According to r²SCAN-D4//rev-vdW-DF2, solid Zr(C11H19O4)2(NMe2)2 (C11H19O4 has SMILES CC(C)(C)OC(=O)C=C([O-])OC(C)(C)C) (hypothetical molecular crystal built by substitution into the Ti analogue's structure, P-1, 4 f.u. per primitive cell) (remark: the same calculation in rev-vdW-DF2 missed its lab check on differences between like compounds) has a magnitude of the static lattice energy (vibrations neglected) of 122.7 kJ mol⁻¹, a heat of sublimation at 298 K (approximated as static energy − 2RT) of 117.8 kJ mol⁻¹ and a D4 dispersion correction to the static sublimation energy of 92.7 kJ mol⁻¹.
At the r²SCAN+rVV10 level, an α-In2Se3-type monolayer of Ga2SSe2 (Se-Ga-S-Ga-Se from the bottom) (in a form with sixfold metals and the middle anion centred (AbCaB), on the polar form's lattice) (remark: not checked against measurements) shows a ΔE relative to the polar phase of 609.25 meV per 5-atom cell.
At the r²SCAN level, an O atom (bonded to 2 Ga and 1 Zn; 2.66 Å from the defect) at an O vacancy with one H 3.6 Å away (charge -1; as H on metal; the missing O was bonded to 2 Ga and 1 Zn; the metals nearest to the vacant site are Ga at 1.5 Å, Ga at 1.6 Å, Zn at 2.1 Å, Ga at 3.2 Å and Ga at 3.2 Å) in amorphous Ga-Zn oxide (Ga:Zn = 2:1) (remark: not checked against measurements; a learned potential made the glass; metals trap two of the electrons; includes a lasting rearrangement of the glass; without the cell's charged background, about 0.2 eV higher per unit of positive charge; with the core hole its sign may differ) shows an initial-state oxygen 1s core-electron binding energy minus its mean value in the film without defects of -0.50 eV and an O 1s BE shift (initial state only, same atom, defective minus pristine) of 0.03 eV.
According to LAK on r²SCAN geometries, a Ga atom (bonded to 4 O; 3.71 Å from the defect) at interstitial H (charge -1; as a hydroxyl; nearest metals Ga at 2.4 Å, Zn at 2.6 Å, In at 2.8 Å, Ga at 3.0 Å and Ga at 3.1 Å) in amorphous phase of In-Ga-Zn-O with 2:3:1 cation stoichiometry (remark: such values missed their lab check; a learned potential made the glass; metals trap two of the electrons, and in HSE06 such forms are almost never as stable as charge +1; includes a lasting rearrangement of the glass) has a ⁷¹Ga C_Q of 13.5 MHz.